Compound  Space group  Case  Theory  Result
rhombohedral Sn7S6Se  R-3, #148  with the lattice vectors of Pb7S6Se  HSE06  computed E_g (direct) 0.307 eV
triclinic KRb3Li4Te4  P-1, #2  -  PBEsol+D4  G_Hill 11.93 GPa; E_Hill 30.14 GPa; Γ-point frequency of the computational cell's topmost phonon branch 329.7 cm^-1; ΔE vs. I4mm order -0.305 meV per atom; ν_VRH 0.264; longitudinal sound velocity v_l (polycrystalline) 3.112 km/s